Calculated properties

Within LC-ωPBE-D3(BJ)/SMD//B3LYP-D4, the cleavage of the Si–O bond by HF in water for the SiH2(GeH3)-OH cluster model of SiGe (associative attack at 1 molar etchant, with 3 more water molecules included explicitly) (remark: this method missed its lab check; in ωB97M-V/SMD it lies below a neighboring minimum, so is no barrier from that side) is found to have a Gibbs energy of the first transition state relative to the separated reactants (Si-F forms and 2 H transfers, 25 °C) of 53.4 kJ/mol and a Gibbs energy of the second transition state relative to the separated reactants (2 H transfers, 25 °C) of 48.9 kJ/mol.